Q: What does optB88-vdW//rev-vdW-DF2 give for CHOH adsorbed on Ru(10-15) precovered with 5.9 C2H5 per nm² (1.35 nm² cell) (remark: the same calculation in rev-vdW-DF2 missed its lab check on clean surfaces; the layer rearranges into a higher form than its reference, and a lower one may exist; the layer has a lower arrangement that the search missed; the search may have missed a lower arrangement of the layer)?
A: The formation energy (gas-phase references: CH4, H2O, H2) is 1.23 eV and the coverage-induced change in adsorption energy from the clean surface (positive if weaker) is 0.37 eV.

Q: What does PW6B95-D3(BJ)//ωB97X-D3(BJ) give for an intermediate of the gas-phase protolysis Pt(CH3)2CpI + HI → Pt(CH3)CpI2 + CH4 (singlet, whose only reacting bonds are the old Pt-C and the new H-C) (remark: not checked against measurements)?
A: The H(298 K) − ΣH(free reactants, 298 K) is 94.7 kJ/mol.

Q: What does HSE06-D3(BJ)//r²SCAN+rVV10 give for the reaction O-H* + O-Al(OMe)2* → (O)2Al(OMe)* + MeOH (later ligand exchange; following O-H* + Al(OMe)3 → O-Al(OMe)2* + MeOH; the grafted Al is bonded to one O and one OH of the surface) on amorphous SiO2 with 4.1 OH per nm² (1.45 nm² cell) (remark: one patch of a glass that a learned potential made)?
A: The theoretical pre-reaction bandgap of the thin slab with surface states included is 5.77 eV, the vacuum-referenced highest occupied level of the unreacted slab is -7.46 eV, the pre-reaction slab LUMO (vs. vacuum) is -1.69 eV, the theoretical E_gap (thin slab, incl. surface states, TS) is 5.88 eV, the theoretical thin-slab band gap including surface states after the reaction and removal of any gaseous product is 6.54 eV and the E_HOMO − E_vac of the slab after the reaction step with any gaseous product removed is -8.29 eV.

Q: What does r²SCAN+rVV10 give for a Fe adatom on Ta(100) (remark: functionals disagree on its spin)?
A: The distance to the closest Ta atom at the transition state for the easiest surface hop is 2.25 Å, the saddle-point height over the outermost atom of the clean surface, lowest-energy hopping path is 0.92 Å, the Bader charge at the saddle point of the lowest-barrier hop is -0.66 e and the magnitude of the adatom's Hirshfeld spin moment at the transition state of the lowest-barrier hop is 2.04 μB.

Task: estimate the binary-encounter-Bethe (BEB) theory on G0W0 levels//ωB97X-D3(BJ) result for gaseous Rh(CO) (name: carbonylrhodium) (remark: not checked against measurements).
Answer: total electron-impact ionization cross section Q_ion(8 eV) 0.0438 Å², total electron-impact ionization cross section Q_ion(10 eV) 0.583 Å², total electron-impact ionization cross section Q_ion(12 eV) 1.56 Å², total electron-impact ionization cross section Q_ion(15 eV) 2.84 Å², total electron-impact ionization cross section Q_ion(20 eV) 4.92 Å² and total electron-impact ionization cross section Q_ion(30 eV) 7.66 Å²

Task: estimate the r²SCAN+rVV10 result for wurtzite AlN with Mg and Hf substituting for 12.5% and 12.5% of all cations, respectively, and occupying entire [0001] cation columns (stress-free, Al36Mg6Hf6N48 cell, lowest unconstrained path found for polarization reversal in 48 formula units) (remark: not checked against measurements).
Answer: energy barrier for polarization reversal 74.3 meV per formula unit

Q: What does ωB97M-V/C-PCM//B3LYP-D4 give for the aqueous cleavage of the In-As bond of In(OH)2(H2O)-AsH2 (a cluster model of InAs) by HF (no further explicit waters, etchant at 1 mol/L, an alternative to the lowest path found, a path on which the metal first binds the new group) (remark: this method missed its lab check; the metal has fewer neighbors than in many solids, so may react far more easily than its film; the metal may hold too few waters; ωB97M-V's barriers on metals are below measured ones)?
A: The Gibbs energy of activation at 25 °C taken as the largest increase from the reactants or any preceding minimum is 136.5 kJ/mol.

Q: What does ωB97M-V/SMD//B3LYP-D4 with 12 explicit outer waters give for [Ba(C2HO4)(H2O)7]+ in aqueous media (tricapped trigonal prismatic, singlet, ligand bound by 2 carboxyl O, protonated at carboxyl O; ligand, in any protonation state: oxalate)?
A: The net IAO charge on the outer-sphere waters is 0.37 e.

Task: estimate the r²SCAN+rVV10 result for bilayer of CdI2-type ZnBr2 on PtSe2 in parallel AbC BcA stacking (sites lettered from the bottom) (sites lettered from the bottom, anions in capitals, strained to a common lattice) (remark: not checked against measurements).
Answer: valence band maximum with respect to the top-side vacuum level, at 0.10 of the Γ→K distance -5.841 eV, layer-resolved VBM weight (layer 1, numbered bottom to top) 100 %, layer-resolved VBM weight (layer 2, numbered bottom to top) 0.00 %, CBM energy vs. the upper vacuum level (at 0.44 of Γ→M) -4.233 eV, layer-projected weight of the conduction band minimum (CBM) on layer 1 from the bottom 98 % and layer-projected weight of the conduction band minimum (CBM) on layer 2 from the bottom 2 %

Task: estimate the r2SCAN result for an O atom (bonded to 3 In and 1 Zn; 2.90 Å from the defect) at an O vacancy holding one H (charge +1; as H on metal; the missing O was bonded to 4 In; nearest metals In at 2.0 Å, In at 2.3 Å, In at 2.5 Å, In at 2.9 Å and Zn at 3.4 Å) in amorphous oxide of In and Zn in the atomic ratio 5:1 (remark: not checked against measurements; a learned potential made the glass; without the cell's charged background, about 0.2 eV higher per unit of positive charge; with the core hole its sign may differ).
Answer: initial-state O 1s core-level shift (CLS) from the mean O binding energy in the defect-free film 0.04 eV and change in the atom's initial-state O 1s binding energy on introducing the defect 0.16 eV

Q: What does LAK on r²SCAN geometries give for heavily doped BAs (F-43m) with 1.56% substitution of B by Ge ([Ge] = 5.7×10²⁰ cm⁻³) (periodic array of neutral dopants, at the undoped r2SCAN lattice, no spin-orbit coupling) (remark: not checked against measurements)?
A: The E_F − E_CBM is 0.155 eV.

Task: estimate the G0W0@ωB97X-D3(BJ)//ωB97X-D3(BJ) result for gaseous InF3(thf) (name: trifluoro(tetrahydrofuran)indium).
Answer: ionization energy of occupied level 1, counted from the highest, degenerate levels grouped 11.9 eV

Task: estimate the PBE0-D3(BJ)//ωB97X-D3(BJ) (ωB97X-V for some structures) result for an oxidative-addition intermediate for Ru(CO)3(g) + GeH4(g) → RuH(GeH3)(CO)3(g) (singlet, with both the old and the new bonds) (remark: not checked against measurements).
Answer: H(298 K) − ΣH(free reactants, 298 K) -121.7 kJ/mol

Q: What does HSE06 on r²SCAN geometries give for a Zn atom (bonded to 4 O; 2.57 Å from the defect) at an O vacancy holding two H (charge +2; as one H on metal and a hydroxyl; the missing O was bonded to 2 In, 1 Ga and 1 Zn; nearest metals In at 2.2 Å, Zn at 2.2 Å, In at 2.3 Å, Ga at 2.3 Å and In at 3.4 Å) in amorphous mixed oxide of indium, gallium and zinc in the atomic proportions 5:1:3 (remark: such values missed their lab check; a learned potential made the glass)?
A: The ⁶⁷Zn quadrupolar coupling constant C_Q is -14.5 MHz.

Q: What does HSE06 give for Se on F's site in alpha-AlF3 (R-3c) (remark: the carriers may be the host's own; a charge may not be stable; the host's gap may be too narrow; not checked against measurements)?
A: The (+4/+3) thermodynamic transition level above the valence band edge is 1.16 eV and the (+4/+3) thermodynamic transition level below the conduction band edge is 9.39 eV.

Q: What does r2SCAN give for a Ga atom (bonded to 4 O; to 5 O without the defect; 3.33 Å from the defect) at interstitial H (charge -1; as a hydroxyl; nearest metals Ga at 2.4 Å, Zn at 2.5 Å, Zn at 3.1 Å, Ga at 3.1 Å and Zn at 3.2 Å) in amorphous oxide of Ga and Zn in the atomic ratio 2:1 (remark: not checked against measurements; a learned potential made the glass; it may ionize in a larger cell; metals trap two of the electrons; without the cell's charged background, about 0.2 eV higher per unit of positive charge; with the core hole its sign may differ)?
A: The initial-state Ga 1s core-level shift (CLS) from the mean Ga binding energy in the defect-free film is 0.27 eV and the change in the atom's initial-state Ga 1s binding energy on introducing the defect is 0.00 eV.

Q: What does r²SCAN+rVV10 give for the etch reaction 1/2 Y2O3(s) + 3 HCl(g) + N2H4(g) → YCl3(N2H4)(g) + 1.5 H2O(g) of crystalline Y2O3 (Ia-3)?
A: The overall reaction energy per atom removed is -0.35 eV.

Q: What does PBEsol give for the band of the N-H stretch of weakly hydrogen-bonded NH bonded to two Si (mixed with the antisymmetric N-H stretch of weakly hydrogen-bonded NH2 bonded to Hf and Si; one mode per cell) at the reacting site after the step N-H* + Hf(NMe2)4 → N-Hf(NMe2)3* + HNMe2 on β-Si3N4(0001) with 6.0 NH2/nm² and 6.0 NH/nm² (1.5 nm² cell) (remark: the product may have lower forms)?
A: The average length of the stretching bonds is 1.024 Å.

Task: estimate the PBEsol on HSE06 geometries result for a Ge dangling bond (backed by three Si) (charge -1; 0.4 Å into the Si0.75Ge0.25 from the interface; nearest its centre are Ge at 0.0 Å, Si at 2.4 Å and Si at 2.4 Å) in a stack of SiO2 on relaxed Si0.75Ge0.25(001) (remark: atoms' shifts narrowly missed their lab check; one small model of the interface; the alloy is an ordered stand-in).
Answer: initial-state Ge 2p BE with the defect minus that without it, for one atom 0.0 Å from the defect center -1.24 eV, defect-induced initial-state Si 2p binding-energy shift for one atom 2.4 Å from the defect center (lower-valued of 2 site types at that distance) -0.66 eV, initial-state Si 2p core-level shift (CLS) in binding energy due to the defect for a single atom at 2.4 Å from its centre (higher in value of 2 inequivalent sites there) -0.59 eV, initial-state Si 2p BE with the defect minus that without it, for one atom 2.5 Å from the defect center -0.54 eV, initial-state O 1s BE with the defect minus that without it, for one atom 3.2 Å from the defect center -0.38 eV and initial-state O 1s BE with the defect minus that without it, for one atom 3.3 Å from the defect center -0.53 eV

Task: estimate the rev-vdW-DF2 result for the splitting of adsorbed Si3H8 into adsorbed SiH3SiHSiH3 and one hydrogen adatom on the silicon-terminated (210) face of TiSi (axis lengths b < c < a) (remark: not checked against measurements; an adsorbate has partly split).
Answer: reaction energy with each species adsorbed separately -0.42 eV

Task: estimate the CCSD(T)//ωB97X-D3(BJ) result for the gas-phase dissociation GaMe3(NCMe) → GaMe3 + MeCN (NCMe: acetonitrile) (remark: not checked against measurements).
Answer: dissociation energy at 0 K 0.46 eV

Task: estimate the transition-state theory on rev-vdW-DF2//r²SCAN+rVV10 result for the etch step Br2(g) → Br (held as an anion, near the surface but with no covalent bond to it) + Br (on a further Si and its neighbour Si), with the surface's Si-Si parted (the first reaction of Br2 near the Si-Si dimer bond of (*Si)2(*SiH)SiBr) on (100) silicon with a 2×1 dimer reconstruction and every dimer atom singly H-terminated (1.18 nm² cell) (remark: r2SCAN+rVV10 missed its lab check on barriers; another bond may react more easily).
Answer: log₁₀ of the barrier-crossing rate (s⁻¹ per free site) from the gas phase at 25 °C and 1 Torr 4.0, log₁₀ of the barrier-crossing rate (s⁻¹ per free site) from the gas phase at 250 °C and 1 Torr 3.2, log₁₀ of the barrier-crossing rate (s⁻¹ per free site) from the gas phase at 600 °C and 1 Torr 2.9, common logarithm of the rate coefficient in s⁻¹ for crossing the barrier from the adsorbed state at 25 °C 7.7, common logarithm of the rate coefficient in s⁻¹ for crossing the barrier from the adsorbed state at 250 °C 9.7 and common logarithm of the rate coefficient in s⁻¹ for crossing the barrier from the adsorbed state at 600 °C 10.8

Task: estimate the TASK on r²SCAN geometries result for Te-doped Si3Ge (P-4m2, 1.04% of Si sites substituted, 3.8×10²⁰ cm⁻³) (ordered alloy, periodic array of neutral dopants, site beside 2 Si and 2 Ge, at the undoped r2SCAN lattice, site symmetry mm2, no spin-orbit coupling) (remark: not checked against measurements; another form is close in energy, and other methods may prefer it).
Answer: cell volume times rms matrix element of the dopant potential between conduction states separated by 0.57 Å⁻¹ and lying 0.21 eV from the band edge 21 eV Å³

Q: What does r2SCAN give for a Ce-on-Ba substitution in tetragonal barium titanate (P4mm) (remark: the perfect host is probably unstable at 0 K)?
A: The Bader charge on Ce for defect charge state q = +2 is 2.39 e and the Bader charge on Ce for defect charge state q = +1 is 2.19 e.

Q: What does r2SCAN give for an In atom (bonded to 4 O; 3.42 Å from the defect) at interstitial H (charge -1; as H on metal; nearest metals Zn at 1.7 Å, Zn at 1.8 Å, In at 3.0 Å, Ga at 3.0 Å and In at 3.2 Å) in amorphous In-Ga-Zn oxide (In:Ga:Zn = 2:1:2) (remark: not checked against measurements; a learned potential made the glass; usually not the lowest form at this charge; without the cell's charged background, about 0.2 eV higher per unit of positive charge; with the core hole its sign may differ)?
A: The initial-state In 1s core-level shift (CLS) from the mean In binding energy in the defect-free film is 0.09 eV and the change in the atom's initial-state In 1s binding energy on introducing the defect is 0.00 eV.

Q: What does r2SCAN give for Ga-doped MgZnO2 (Pmc2₁), 12.5% Ga_Zn, 2.6×10²¹ cm⁻³ (ordered alloy, periodic array of neutral dopants, at the undoped r2SCAN lattice, no spin-orbit coupling) (remark: not checked against measurements)?
A: The cell volume times rms matrix element of the dopant potential between conduction states separated by 0.96 Å⁻¹ and lying 1.88 eV from the band edge is 23 eV Å³.

Task: estimate the PBEsol on rescaled r²SCAN geometries result for interstitial He in Ti2N (P42/mnm) (most stable site, He taken from He gas) (remark: not checked against measurements).
Answer: solution energy without ZPE correction 2.90 eV and zero-point-corrected dissolution energy (zero-point term from r²SCAN) 2.96 eV

Task: estimate the rev-vdW-DF2 result for SiHCl2 adsorbed on Si-terminated IrSi(011) (axes b < a < c) precovered with 7.6 Si per nm² (1.57 nm² cell) (remark: a pose with a barely broken bond is lower; an adsorbed state may be short-lived).
Answer: net atoms-in-molecules (AIM) charge of the adsorbate -0.16 e, adsorption-induced work function change 0.13 eV and largest harmonic frequency of the adsorbed species 2172 cm⁻¹

Q: What does RPBE on r²SCAN geometries give for Ca migration by the vacancy mechanism in OsAl (Pm-3m) (on Al's site, paired with a vacancy of Al) (remark: not checked against measurements; an upper bound; activation energies built on it missed their lab check)?
A: The migration energy for three-dimensional diffusion is 4.13 eV and the E_saddle,max (solute hops) − E_min (solute–vacancy pair) is 3.04 eV.

Task: estimate the ωB97M-V//r²SCAN+rVV10 result for the reaction H2(g) + Cl* → H* + HCl(g) (exchange with a surface group; the molecule's H atom bonds to the surface group's Cl atom, and the rest of the molecule stays on the surface) at a surface In atom on otherwise clean InAs(110) (a neighbouring As bears H, 1.57 nm² cell) (remark: not checked against measurements).
Answer: energy of adsorption before reaction, with negative values for bound states -0.14 eV, reaction energy with both reactants and products at infinite separation 1.22 eV, ΔE_rxn from the separated reactants to the adsorbed products, prior to desorption 1.04 eV and desorption energy of the gas-phase product 0.18 eV

Task: estimate the r²SCAN+rVV10 result for the band of the rock of CH3 bonded to Ir (2 modes per cell) at the reacting site before the step Me* + H* → CH4 (earlier: CH4 dissociates at a bond to H) on clean Ir(111) (1.0 nm² cell) (remark: such values missed their lab check in r2SCAN+rVV10).
Answer: lowest harmonic frequency in the band 759 cm⁻¹ and harmonic wave number of the uppermost mode in the band 771 cm⁻¹

Q: What does optB88-vdW on rev-vdW-DF2 geometries give for an ordered monolayer of the amine C10H6F17N (R-NH2 → RNH2*, R = 1H,1H,2H,2H-perfluorodecyl) on bare (10-10)-oriented GaN surface (remark: this kind of calculation missed its lab check; at one density or more, protons moved, so the layer isn't quite the equation's product)?
A: The surface coverage that minimizes the energy per molecule (out of 2.03, 2.43 and 3.04) is 2.03 molecules/nm².